Calculated properties

Formula, System, Method, Ge-Si Wiberg bond order (bond to the leaving group), Intrinsic atomic orbital charge on the central Ge [e], Intrinsic atomic orbital charge on the leaving Si [e], Ge-O Wiberg bond order (forming bond)
second transition state in the aqueous oxidation of the Ge-Si bond of Ge(OH)3-SiH3 (a cluster model of SiGe) by ClO⁻, "3 further explicit waters, etchant at 1 mol/L, multistep oxidation; at this point: Ge-O forms, Ge-Si breaks and O-Cl breaks", ωB97M-V/SMD//B3LYP-D4, 0.86, 1.28, 0.49, 0.08